Simulation summary

Within r²SCAN, double perovskite Y2CoMnO6 is found to have a theoretical bandgap of 1.21 eV. Within the study of a defect in DD-RSH-CAM (with r²SCAN's lattice and size correction), the point defect C_{i} in zincblende gallium arsenide is found to have a depth of the defect donor level below the conduction band edge (DD-RSH-CAM functional) of 0.94 eV, a DD-RSH-CAM acceptor ionisation energy of the defect, measured from the valence band edge of 1.39 eV and a distance of the deepest charge transition level from the closer band edge, calculated with DD-RSH-CAM of 0.58 eV.